Compound  Case  Functional  Remark  Change in adsorption energy from the clean surface (positive if weaker) [eV]
MoO2I2(ads) on NH-precovered Mo(110) with a NH areal density of 10.7 × 10^14 cm⁻²  1.12 nm² cell  optB88-vdW//rev-vdW-DF2  the same calculation in rev-vdW-DF2 missed its lab check on clean surfaces; the layer rearranges into a higher form than its reference, and a lower one may exist; it may split as it lands  3.15
Ru(acac)3 adsorbed on Al-precovered Ru(10-15) (5.9 Al/nm²)  1.69 nm² cell, acac: acetylacetonate  r2SCAN+rVV10//rev-vdW-DF2  the same calculation in rev-vdW-DF2 missed its lab check on clean surfaces; the clean surface was searched harder than the layer; it binds differently on the clean surface  3.15